DFT results

According to r2SCAN+rVV10, the reaction Ru(chd)(CO)3 → C9H7O3Ru* + H* (by C-H scission; Ru(chd)(CO)3 = tricarbonyl(1,3-cyclohexadiene)ruthenium) on a-WO$_{3}$ with 4.1 OH/nm² (W native oxide model) (in-plane cell area 1.46 nm²) (remark: not checked against measurements; one patch of a glass that a learned potential made; the product isn't quite the equation's) has a reaction energy (from the separated reactants to the adsorbed products) of 0.44 eV. At the r2SCAN+rVV10 level, the reaction Hf(MeCp)2Me2 → Hf(MeCp)2Me* + Me* (Hf(MeCp)2Me2 = dimethylbis(methylcyclopentadienyl)hafnium) on clean Ru(0001) (in-plane cell area 1.57 nm²) (remark: not checked against measurements; other bonds change too) shows a reaction energy (from the separated reactants to the adsorbed products, with the surface annealed) of -4.34 eV. According to r2SCAN+rVV10, the reaction Hf(MeCp)2Me(OMe) → C14H19HfO* + H* (by C-H scission; Hf(MeCp)2Me(OMe) = methoxo(methyl)bis(methylcyclopentadienyl)hafnium) at a full inhibitor layer of butanethiol (bound by BuSH → C4H9S* + ½ H2; 6.1 per nm²), less one molecule per cell, on clean W(110) (in-plane cell area 1.48 nm²) (remark: not checked against measurements; the reference layer relaxed to a lower form) has a reaction energy (from the separated reactants to the adsorbed products) of 1.03 eV. According to rev-vdW-DF2//r2SCAN+rVV10, the reaction Hf(NMe2)4 → HfC8H24N4(H)* (in which the surface's O-H bond parts, with what it took from the surface in brackets; Hf(NMe2)4 = tetrakis(dimethylamido)hafnium) at a full inhibitor layer of HCOOH (bound by HCOOH + OH* → CHO2* + H2O; 6.7 per nm²), less one molecule per cell, on a-HfO$_{2}$ (6.7 OH/nm²) (in-plane cell area 1.19 nm²) (remark: not checked against measurements; one patch of a glass that a learned potential made) has a reaction energy (from the separated reactants to the adsorbed products) of -0.86 eV. According to r2SCAN+rVV10, the reaction AlH3(NMe3) → AlH3* + NMe3 (AlH3(NMe3) = trihydrido(trimethylamine)aluminium) at a full inhibitor layer of (dimethylamino)trimethylsilane (bound by SiMe3(NMe2) + H* → SiC3H9* + C2H7N; 2.8 per nm²), less one molecule per cell, on a-SiO$_{2}$ (4.1 OH/nm²) (in-plane cell area 1.45 nm²) (remark: not checked against measurements; one patch of a glass that a learned potential made; the slab has a lower form) has a reaction energy (from the separated reactants to the separated products) of 0.54 eV. At the r2SCAN+rVV10 level, the reaction Mo(MeCp)(CO)(NO)* + H2 → MoH(MeCp)(CO)(NO)* + H* (with that H on an atom that held the fragment, with further changes of bonds) on amorphous MoO3 with 4.1 OH per nm² (a model of molybdenum's native oxide), carrying the product of Mo(MeCp)(CO)2(NO) → Mo(MeCp)(CO)(NO)* + CO (1.46 nm² cell) (remark: not checked against measurements; one patch of a glass that a learned potential made; other bonds change too; the precursor's own reaction is doubtful) shows a reaction energy (from the separated reactants to the adsorbed products) of -0.36 eV. According to rev-vdW-DF2//r2SCAN+rVV10, the reaction O-H* + AsH3 → O-AsH2* + H2 (with that O pulled off the surface in the product's settled form, so that the unit has no bond to the surface) on a-Al$_{2}$O$_{3}$ (7.2 OH/nm²) (in-plane cell area 1.11 nm²) (remark: not checked against measurements; a product has no bond to the surface, and might desorb; includes a surface proton's move; one patch of a glass that a learned potential made; the slab has a lower form) has a reaction energy (from the separated reactants to the adsorbed products) of 0.32 eV, a reaction energy (from the separated reactants to the separated products) of 0.43 eV, a reaction energy (from the separated reactants to the separated products, with the surface annealed) of 0.07 eV and a desorption energy of the gaseous product of 0.12 eV. At the ωB97M-V//r2SCAN+rVV10 level, the reaction N-H* + HfCl4 → N-HfCl3* + HCl at a full inhibitor layer of (3-aminopropyl)triethoxysilane (bound by APTES → SiC9H22NO3* + H*; 1.7 per nm²) on a-Si$_{3}$N$_{4}$ surface bearing 4.3 NH$_{2}$ groups and 4.3 NH groups per nm² (in-plane cell area 1.16 nm²) (remark: not checked against measurements; its edge-sharing tetrahedra may be unusually reactive; one patch of a glass that a learned potential made; other bonds change too; the reference layer relaxed to a lower form; the slab has a lower form) shows a reaction energy (from the separated reactants to the adsorbed products) of -0.96 eV and a reaction energy (from the separated reactants to the separated products) of -0.21 eV.